Calculated properties

DFT-r2SCAN gives a Ga atom (bonded to 5 O; 3.74 Å from the defect) at interstitial H (charge +1; as a hydroxyl; nearest metals In at 2.5 Å, In at 2.5 Å, In at 2.8 Å, In at 3.0 Å and In at 3.1 Å) in amorphous In-Ga oxide (In:Ga = 2:1) (remark: not checked against measurements; a learned potential made the glass; without the cell's charged background, about 0.2 eV higher per unit of positive charge; with the core hole its sign may differ) an initial-state Ga 1s core-level binding energy shift relative to the Ga average in the defect-free film of 0.38 eV and an initial-state ΔBE(Ga 1s) vs. the same atom without the defect of 0.10 eV.

G0W0@ωB97X-D3(BJ)//ωB97X-D3(BJ) predicts that gaseous ZrCl3(OCH2CF3) (name: trichloro(2,2,2-trifluoroethoxo)zirconium) (remark: not checked against measurements) has a binding energy of occupied level 19, counted from the highest, with levels of like energy grouped of 25.3 eV, a binding energy of occupied level 20, counted from the highest, with levels of like energy grouped of 31.8 eV, a binding energy of occupied level 21, counted from the highest, with levels of like energy grouped of 38.6 eV, a binding energy of occupied level 22, counted from the highest, with levels of like energy grouped of 38.8 eV and a binding energy of occupied level 23, counted from the highest, with levels of like energy grouped of 39.4 eV.